Within r2SCAN, La₃Ni₇Cu₂ (space group R3̄m, no. 166) is found to have a shear modulus of 35.4 GPa, a Young's modulus of 96.6 GPa, a Poisson ratio of 0.37, a density of 8.62 g/cm³, a hydrostatic bulk modulus of 120 GPa and a universal anisotropy index of 0.32.